crystal  space group  system  method  remark  overall reaction energy per atom removed [eV]
α-AlF3(01-12) with one added AlF3 unit  -  reaction Al* + 3 F* + 2 Hhfac(g) → AlF(hfac)2(g) + 2 HF(g) at the added Al atom (originally bonded to 5 F), 1.92 nm² cell  r²SCAN+rVV10  this method missed its lab check on which materials etch  2.44
fluorinated rutile SnO2(110), with 9.3 F per nm²  -  reaction Sn* + 4 F* + 2 HCOOH(g) → Sn vacancy + SnF2(HCOO)2(g) + 2 HF(g) at a top Sn atom (originally bonded to 5 O and 1 F), 1.29 nm² cell  HSE06-D3(BJ)//r²SCAN+rVV10  r2SCAN+rVV10 missed its lab check on which materials etch; sensitive to the slab's thickness  5.29
clean MgO(100)  -  reaction Mg* + 2 H(Me2amd)(g) → Mg vacancy holding 2 H + Mg(Me2amd)2(g) (Me2amd = N,N'-dimethylacetamidinate) at a top Mg atom (originally bonded to 5 O), 1.41 nm² cell  HSE06-D3(BJ)//r²SCAN+rVV10  r2SCAN+rVV10 missed its lab check on which materials etch  1.88
fivefold site of GaF3(01-12)  -  reaction Ga* + 3 F* + 2 CH4(g) → Ga vacancy + GaF(CH3)2(g) + 2 HF(g) at a top Ga atom (originally bonded to 5 F), 2.01 nm² cell  HSE06-D3(BJ)//r²SCAN+rVV10  r2SCAN+rVV10 missed its lab check on which materials etch  5.65
bulk ScF3  Pm-3m  etch reaction ScF3(s) + 3 HI(g) → ScI3(g) + 3 HF(g)  rev-vdW-DF2//r²SCAN+rVV10  only r2SCAN+rVV10 has a lab check's verdict  4.09
(0001) LaF3 surface  -  reaction La* + 3 F* + THF(g) → La vacancy + LaF3(THF)(g) at a top La atom (originally bonded to 9 F), 1.33 nm² cell  RPBE//r²SCAN+rVV10  not checked against measurements  2.36
chlorinated m-HfO2(-111), Cl areal density 9.2 × 10¹⁴ cm⁻²  -  reaction Hf* + 4 Cl* + iPrOH(g) → Hf vacancy + HfCl3(OiPr)(g) + HCl(g) at a top Hf atom (originally bonded to 4 O and 3 Cl), 1.31 nm² cell  rev-vdW-DF2//r²SCAN+rVV10  r2SCAN+rVV10 missed its lab check on which materials etch; includes the strain of a crowded layer; may include a rearrangement of the surface  0.76
F-covered bixbyite In2O3(111) with 3.4 F atoms per nm²  -  reaction In* + 3 F* + 2 SiBr4(g) → In vacancy + InFBr2(g) + 2 SiFBr3(g) at a top In atom (originally bonded to 3 O and 3 F), 1.78 nm² cell  rev-vdW-DF2//r²SCAN+rVV10  r2SCAN+rVV10 missed its lab check on which materials etch  2.93
(10-14) CoCl2 surface  -  reaction Co* + 2 Cl* + TMEDA(g) → Co vacancy + CoCl2(TMEDA)(g) (TMEDA = tetramethylethylenediamine) at a top Co atom (originally bonded to 5 Cl), 1.49 nm² cell  RPBE//r²SCAN+rVV10  not checked against measurements  -0.54
periodic bulk crystal of Al2O3  R-3c  etch reaction 1/2 Al2O3(s) + 3 HCl(g) + 2 NH3(g) → AlCl3(NH3)2(g) + 1.5 H2O(g)  r²SCAN+rVV10  -  -1.17
periodic bulk crystal of ZnO  P63mc  etch reaction ZnO(s) + 2 CH3SH(g) → Zn(SCH3)2(g) + H2O(g)  ωB97M-V//r²SCAN+rVV10  only r2SCAN+rVV10 has a lab check's verdict  1.02
HfF4(100)  -  reaction Hf* + 4 F* + 2 Ga(NMe2)3(g) → Hf vacancy + HfF2(NMe2)2(g) + 2 GaF(NMe2)2(g) at a top Hf atom (originally bonded to 6 F), 1.52 nm² cell  r²SCAN+rVV10  this method missed its lab check on which materials etch  4.43
(01-12) InF3 surface  -  reaction In* + 3 F* + 3 Hacac(g) → In vacancy + In(acac)3(g) + 3 HF(g) at a top In atom (originally bonded to 6 F), 1.17 nm² cell  rev-vdW-DF2//r²SCAN+rVV10  r2SCAN+rVV10 missed its lab check on which materials etch  3.03
bare β-Ga2O3(010)  -  reaction Ga* + 3 HCl(g) + 2 CO(g) → Ga vacancy holding 3 H + GaCl3(CO)2(g) at a top Ga atom (originally bonded to 3 O), 1.37 nm² cell  r²SCAN+rVV10  not checked against measurements; the surface is metastable, as it has a lower form  -4.53
(110) ZnF2 surface  -  reaction Zn* + 2 F* + 2 Hhfac(g) → Zn vacancy + Zn(hfac)2(g) + 2 HF(g) at a top Zn atom (originally bonded to 5 F), 1.65 nm² cell  RPBE//r²SCAN+rVV10  r2SCAN+rVV10 missed its lab check on which materials etch; a structure isn't fully relaxed  1.11
ZrF4(-111) in the β phase  -  reaction Zr* + 4 F* + 3 Al(CH3)3(g) → Zr vacancy + ZrF(CH3)3(g) + 3 AlF(CH3)2(g) at a top Zr atom (originally bonded to 6 F), 1.80 nm² cell  RPBE//r²SCAN+rVV10  r2SCAN+rVV10 missed its lab check on which materials etch  1.59